1. Ag3TcBr6Cl2 (C2/m): r2SCAN+rVV10 net moment 0.0 μB per atom
2. Rb3CaCe2S6 (C2/m): r2SCAN+rVV10 volume 28 Å³ per atom
3. PoCl6F2 (P-1): r2SCAN r2SCAN gap without the coupling 0.87 eV
4. hexagonal GaNi3Y2 (P63/mmc, #194): r2SCAN nearest neighbours (Ni–Ga) 2.53 Å, nearest neighbours (Y–Ni) 2.93 Å
5. Ba2TiIrO6 (Fm-3m): r2SCAN energy of formation -2.6 eV per atom
6. orthorhombic Au3YCa (Cmcm, #63): r2SCAN permittivity at 633 nm (ε1) -6.2, permittivity at 633 nm (ε2) 9.8
7. TaMoAu (P21/m): r2SCAN reflectance (450 nm) 56 %, reflectance (550 nm) 53 %, reflectance (633 nm) 53 %, reflectance (650 nm) 54 %
8. Rb3Ca2PbBr9 (P-3m1): r2SCAN shifted to the HSE06 gap + SOC refractive index at long wavelengths 1.79, electronic permittivity 3.19, refractive index at 589 nm 1.84, birefringence at long wavelengths 0.002, birefringence at 589 nm 0.002, Abbe number 21
9. Na3SnCl6 (R3): r2SCAN+rVV10 nearest neighbours (Sn–Cl) 2.63 Å, nearest neighbours (Na–Cl) 2.73 Å
10. triclinic PdRb4P2Se8 (P-1, #2): r2SCAN+rVV10 mean electron mass 1.60 electron masses
11. orthorhombic AlZn2NiLa (Imm2, #44): r2SCAN width of hyperbolic range 0.00 eV, mean interband ε2 from 800 to 2500 nm 42
12. orthorhombic In5Ca6 (Immm, #71): r2SCAN resistivity times mean free path along worst axis 28.9 ×10⁻¹⁶ Ω m²